## amorphous In-Ga-Zn-O (In:Ga:Zn = 2:1:1), O atom (neighbours Ga at 1.88 Å (which has 5 O), In at 2.07 Å (6 O), In at 2.20 Å (6 O)), sample 1, generated by quenching, no defect introduced, smeared by 1 eV, energy axis anchored to the peak position measured for ZnO
r2SCAN with half a core hole results
remark: not checked against measurements; a learned potential made the glass
oxygen K-edge photoabsorption cross section at peak 1 of 4: 1.25 Mb
O K-edge XAS peak cross-section (peak 2 of 4): 0.72 Mb
O K-edge NEXAFS cross section at the 3rd of 4 maxima: 0.72 Mb
O K-edge absorption cross section at the 4th of 4 peaks: 0.73 Mb

## NH3 adsorbed on Si(100)-(2×1), with one OH and one H on each dimer, and every OH on the same side of the row, coverage 0.85 per nm², intact
r2SCAN+rVV10 results
remark: not checked against measurements
binding energy to the surface (negative if bound): -0.72 eV

## PtAg3 (space group Pm-3m), structure optimized with r2SCAN
HSE06 + Boltzmann transport with a constant mean free path results
remark: not checked against measurements
relative resistivity change in a transverse magnetic field (orbital effect, averaged over three axes, B times mean free path of 100 T nm): 1.6 %
relative resistivity change in a transverse magnetic field (orbital effect, averaged over three axes, B times mean free path of 1000 T nm): 24 %
three-axis-averaged longitudinal orbital magnetoresistance at Bλ = 100 T·nm: 0.20 %
three-axis-averaged longitudinal orbital magnetoresistance at Bλ = 1000 T·nm: 3.1 %

## isolated neutral Sb–La diatomic system, lowest electronic state found, relative to the separated-atom limit
scalar-relativistic Hartree-Fock results
remark: not checked against measurements
interaction energy at a separation of 2.4 Å: 1.046 eV
interaction energy at a separation of 2.6 Å: -0.034 eV

## hydroxylated m-ZrO2(-111) with 4.5 bridging OH groups per nm², reaction O-Zr(NMe2)3* + O3 → O-Zr(NMe2)2(NMeCH2-OOOH)* (oxidant's insertion; following O-H* + Zr(NMe2)4 → O-Zr(NMe2)3* + HNMe2; the grafted Zr is bonded to two O of the surface), 1.33 nm² simulation cell
rev-vdW-DF2//r2SCAN+rVV10 results
remark: not checked against measurements
reaction energy ΔE, separated reactants → product: -1.97 eV
energy of the product at the best site found, relative to the separated reactants: -2.31 eV

## hydrolytic cleavage of the germanium–silicon bond of the SiGe model compound Ge(OH)3-SiH3 by H2O in an aqueous medium, associative pathway in pure water, 3 extra explicit H2O
ωB97M-V/SMD//B3LYP-D4 results
remark: this method missed its lab check; the change with temperature is unreliable; ωB97M-V's barriers for Ge and SiGe are far above those from measured etch rates
ΔG‡(80 °C, largest rise from reactants or any earlier minimum): 181.2 kJ mol⁻¹
common logarithm of the transition-state theory (TST) rate per bond per second in pure water at 80 °C: -13.9
ΔG‡(160 °C, largest rise from reactants or any earlier minimum): 195.0 kJ mol⁻¹
common logarithm of the transition-state theory (TST) rate per bond per second in pure water at 160 °C: -10.6

## elementary step Ir(CH2CHCH2)3* + * → Ir(CH2CHCH2)2* + CH2CHCH2* on Ir(111)
harmonic transition-state theory on r2SCAN+rVV10//rev-vdW-DF2 results
remark: the same calculation in rev-vdW-DF2 missed its lab check on barriers; only an estimate, as no saddle converged
base-10 logarithm of the forward reaction rate constant in s⁻¹ at 200 °C: 12.9
base-10 logarithm of the forward reaction rate constant in s⁻¹ at 300 °C: 12.9
base-10 logarithm of the forward reaction rate constant in s⁻¹ at 400 °C: 12.8
log10(k_rev/s⁻¹) at 300 °C, per site at unit coverages: -17.8
log10 of the reaction probability per gas-surface collision at 300 °C: 0.0

## gaseous AsMe⁺, doublet, cation of: methylarsenic
ωB97X-D3(BJ) results
As–C interatomic distance: 1.876 angstrom

## isolated neutral Mg–Lu diatomic system, most stable electronic state found within the spin-unrestricted approach
scalar-relativistic r2SCAN results
spin-squared expectation value ⟨S²⟩ at 1.2 Å: 3.80
spin-squared expectation value ⟨S²⟩ at 1.3 Å: 3.82
spin-squared expectation value ⟨S²⟩ at 1.4 Å: 3.78
spin-squared expectation value ⟨S²⟩ at 1.5 Å: 3.78
spin-squared expectation value ⟨S²⟩ at 1.6 Å: 3.79
spin-squared expectation value ⟨S²⟩ at 1.8 Å: 3.78

## amorphous InGaZnO4 of low density (5.53 g/cm³), Zn atom (bonded to 4 O; 2.93 Å from the defect) at an O vacancy holding one H (charge -1; as H on metal; the missing O was bonded to 1 In, 2 Ga and 1 Zn; nearest metals Ga at 1.8 Å, In at 2.5 Å, Ga at 2.5 Å, Zn at 2.7 Å and Zn at 2.9 Å)
HSE06 on r2SCAN geometries results
remark: such values missed their lab check; a learned potential made the glass; it may ionize in a larger cell; metals trap two of the electrons, and in HSE06 such forms are almost never as stable as charge +1; includes a lasting rearrangement of the glass
QCC C_Q for Zn-67: 30.2 MHz

## alpha-quartz silicon(IV) oxide, C_O-F_i associate, ground-state configuration in each charge state
DD-r2SCAN results
remark: not checked against measurements
defect relaxation volume for q = 0: 18.5 Å^3

## gas-phase reaction e + ScI2 → ScI + I⁺ + 2e
ωB97M-V//ωB97X-D3(BJ) results
remark: not checked against measurements; includes a large, rough spin-orbit shift; a ground state's spin is unsure
reaction threshold energy from thermochemistry at 0 K: 13.98 eV

## hafnium disilicide (space group Cmcm), N_i center
r2SCAN + defect scattering theory results
remark: not checked against measurements
direction-averaged residual resistivity per atomic percent in the dilute limit: 40.6 μΩ cm per at.%
Δρ0,a/c in the dilute limit: 38.4 μΩ cm per at.%
b-axis residual resistivity per atomic percent in the dilute limit: 65.4 μΩ cm per at.%
residual resistivity increase per at.% of defects along [001], dilute limit: 17.9 μΩ cm per at.%

## gas-phase reaction PH2(NHtBu) → PH2(NH2) + Me2C=CH2
PBE0-D3(BJ) results
magnitude of the imaginary frequency at the transition state: 1986 cm^-1
interatomic distance between carbon and hydrogen in the transition state, for the bond that breaks: 1.368 angstrom
interatomic distance between nitrogen and carbon in the transition state, for the bond that breaks: 2.090 angstrom
TS N-H bond distance (bond being made): 1.354 angstrom

## Hf6NiSb2 (space group P-62m), structure optimized with r2SCAN
LAK + Boltzmann transport with a constant relaxation time results
remark: the same calculation in r2SCAN missed its lab check on Hall coefficients for a constant mean free path; so anisotropic that a polycrystal's value can lie far from the mean
ordinary RH (B ∥ a, B → 0, 295 K): -2.23 ×10⁻¹⁰ m³/C
low-field ordinary Hall coefficient RH at 295 K for B ∥ c: 35.4 ×10⁻¹⁰ m³/C
direction-averaged ordinary low-field Hall coefficient RH at 295 K (negative for electrons): 10.3 ×10⁻¹⁰ m³/C

## pristine (111) facet of Ag, ordered monolayer of the thiol C12H10S (R-SH → RS* + ½ H2, R = biphenyl-4-yl), surface density 3.47 molecules per nm², 1 in each cell
optB88-vdW on rev-vdW-DF2 geometries results
remark: not checked against measurements; without the metal adatoms that real thiolates bind
grafting energy per molecule from the vapour onto the ungrafted surface (favourable when negative): -1.68 eV

## a-Al2O3 with a surface OH coverage of 7.2 per nm², reaction Mo(cht)(CO)3 → Mo(cht)(CO)2* + CO (Mo(cht)(CO)3 = tricarbonyl(cycloheptatriene)molybdenum) at a full inhibitor layer of bis(dimethylamino)dimethylsilane (bound by SiMe2(NMe2)2 + H* → SiC4H12N* + C2H7N; 1.8 per nm²), less one molecule per cell,, lateral cell area 1.11 nm², under 10 Pa of gas
transition-state theory on r2SCAN+rVV10 results
remark: not checked against measurements; one patch of a glass that a learned potential made; the slab has a lower form; with estimated vibrations
log10 of the site-normalised net rate (s⁻¹) at 150 °C, parallel reactions not considered: -7.2
log10 of the site-normalised net rate (s⁻¹) at 250 °C, parallel reactions not considered: -6.3
log10 of the site-normalised net rate (s⁻¹) at 350 °C, parallel reactions not considered: -5.6

## wurtzite gallium mononitride (space group P6_3mc), Mo_i center, spin magnetic moments of 3 and 2 μB in charge states +3 and +2, respectively
r²SCAN results
remark: such values missed their lab check
emission FWHM at 0 K for electron capture in charge state +3: 0.38 eV

## w-Al0.75Sc0.25N with Zn at 18.8% of the metal sites and charge-balancing vacancies at 6.25% of the N sites, no applied stress, one SQS realization with cell contents Al27Sc12Zn9N45
PBEsol results
remark: the same calculation in r2SCAN+rVV10 missed its lab check
k_t²: 19.7 %

## electron-impact ion-pair formation from gas-phase Ir(OAc)3 yielding Ir(OAc)2⁺ and OAc⁻
ωB97M-V//ωB97X-D3(BJ) results
remark: not checked against measurements
reaction threshold energy from thermochemistry at 0 K: 8.20 eV

## a-In-Ga-O (cation ratio In:Ga = 3:1), O atom (neighbours Ga at 1.88 Å (which has 4 O), Ga at 1.88 Å (3 O), In at 2.13 Å (6 O); 2.85 Å from the defect) at an O vacancy (charge +1; the missing O was bonded to 2 In and 1 Ga; nearest metals Ga at 1.8 Å, In at 2.1 Å, In at 2.7 Å, In at 2.9 Å and In at 3.7 Å)
HSE06 on r2SCAN geometries results
remark: a learned potential made the glass; this form is never the stable one in HSE06
s-like net spin within the atom's PAW radius: 0.008 electrons
spin-up minus spin-down p occupancy of the atom's PAW sphere: 0.060 electrons

## one Sc atom on defect-free freestanding single-layer GaS
HSE06+rVV10 on r2SCAN+rVV10 geometries results
remark: the same calculation in r2SCAN+rVV10 missed its lab check; a lower state that displaces an atom of the sheet isn't counted
binding energy at the most stable site, relative to the free atom (positive = bound): 2.27 eV

## bare germanium (001) wafer surface, 2×1 reconstructed, reaction SiCl2(g) → SiCl2* (addition to dangling bonds; the Si atom bridges the two sites) at the two atoms of one dimer (bare Ge and bare Ge), 2.56 nm² simulation cell
r2SCAN+rVV10 results
remark: this method missed its lab check on barriers; no saddle was found; the barrier from the intact adsorbed state is unknown
forward barrier from the beginning of the reaction path: 0.00 eV

## polar orthorhombic ZrO2 (space group Pca2_1) with 3.12% of the cations replaced by La and 3.12% by Nb, fully relaxed at zero stress, one Zr30LaNbO64 special quasirandom structure, uniform switching path that exchanges the polar and spacer layers
r2SCAN+rVV10 results
remark: not checked against measurements; the band's highest image may be no saddle; another path to the same state is lower
energy barrier for polarization reversal: 94.6 meV per formula unit

## elementary step *Si2H6 → *SiH3SiH2 + *H over Sc/Si-terminated ScSi(010) (lattice parameters ordered c < a < b)
RPBE//rev-vdW-DF2 results
remark: not checked against measurements
reaction energy for separately adsorbed reactants and products: -0.38 eV

## clean (111) surface of copper, H2O adsorbed on a full inhibitor layer of pyridine (bound by pyridine → C5H4N* + ½ H2; 4.7 per nm²), 1.48 nm² periodic slab model
transition-state theory on r2SCAN+rVV10 results
remark: this method missed its lab check on layers' densities and losses
activation energy for molecular desorption from the Arrhenius equation at 250 °C: 0.25 eV
base-10 logarithm of the Arrhenius A factor for non-dissociative desorption in s⁻¹ at 250 °C: 14.8
log10 of the molecular desorption rate constant in s⁻¹ at 150 °C: 11.8
log10 of the molecular desorption rate constant in s⁻¹ at 250 °C: 12.4
log10 of the molecular desorption rate constant in s⁻¹ at 350 °C: 12.8
log10 of the molecular desorption rate constant in s⁻¹ at 450 °C: 13.0

## S_Si substitutional defect at the (113) twin boundary in C54-type TiSi2, 0.72 nm² of boundary area per solute atom, cell axes in order of increasing length a, b, c
RPBE results
remark: not checked against measurements; the fracture surfaces are metastable
Δ(2γ_int) per solute atom in the Rice-Wang model, solute in the as-cleaved position (negative = embrittling): -1.29 eV

## AsH3 adsorbed on a β-Si3N4(0001) surface terminated with 6.0 NH2 nm⁻² and 6.0 NH nm⁻², undissociated, 0.67 molecules/nm²
r2SCAN+rVV10 results
q_ads (Bader, net): -0.02 e
adsorbate-induced shift of the vacuum level: 0.18 eV

## the gas-phase dissociative electron attachment e⁻ + Ir(dmae)2 → Ir(dmae)⁻ + dmae, dmae: 2-dimethylaminoethoxo
B2GP-PLYP-D3(BJ)//ωB97X-D3(BJ) results
remark: not checked against measurements; a ground state's spin is unsure
reaction threshold energy from thermochemistry at 0 K: 5.45 eV

## reaction Si2H6* → SiH3SiH2* + H* on Si-terminated CoSi2(111) precovered with 6.3 CH2CHCH2 per nm², periodic surface cell of 1.12 square nanometres
optB88-vdW//rev-vdW-DF2 results
remark: not checked against measurements; the surface itself rearranges; the layer rearranges into a higher form than its reference, and a lower one may exist; the search may have missed a lower arrangement of the layer
reaction energy for separately adsorbed reactants and products: 0.87 eV

## isolated neutral N–Re diatomic system, classical trajectories on the repulsive branch of the lowest potential curve found, at the stated c.m. energy
scalar-relativistic PBE0 results
remark: not checked against measurements
σMT(E = 100 eV): 2.63 Å²
σMT(E = 300 eV): 1.66 Å²
σMT(E = 1000 eV): 0.862 Å²
σMT(E = 3000 eV): 0.413 Å²

## CaF2 (111), ligand transfer F* + AlCl(CH3)2 → Cl* + AlF(CH3)2, which hands Cl to a top Ca atom (originally bonded to 7 F), in-plane supercell area: 1.52 nm2
rev-vdW-DF2//r2SCAN+rVV10 results
remark: not checked against measurements
adsorption energy E_ads prior to reaction, with negative values for exothermic adsorption: -1.50 eV
energy of the separated products relative to the separated reactants: -0.35 eV
reaction energy before product desorption, relative to the separated reactants: -1.93 eV
energy change on desorption of the gaseous product: 1.58 eV